{"formula": "ScPtGe (scandium platinum germanide)", "sg": "Pnma", "xc": "Ziman's formula (on r2SCAN's electron-phonon coupling, with PBEsol's spin-orbit correction)", "r2SCAN phonon-limited temperature coefficient of resistivity α at 300 K with any correction for spin-orbit coupling [% per K]": 0.356}
{"formula": "Zr4WN4", "sg": "I4/m", "xc": "Ziman's formula (on r2SCAN's electron-phonon coupling, with PBEsol's spin-orbit correction)", "r2SCAN phonon-limited temperature coefficient of resistivity α at 300 K with any correction for spin-orbit coupling [% per K]": 0.413}